Calculated properties

Calculations on InGa2AlP4 (P-4m2) ((001)-plane biaxial strain: +0.5%) with PBEsol yield a cell volume per atom of 22 Å³ per atom. With vdW-DF3-opt2, we obtain for Zr2TiVN4 (P3m1) a cell volume per atom of 10 Å³ per atom. With HSE06, we obtain for SrK2SiS3Se (P1) a cell volume per atom of 27 Å³ per atom. Calculations on CeFeGe3 (I4mm) (-1% uniaxial deformation along [001]) with PBEsol yield a cell volume per atom of 17 Å³ per atom.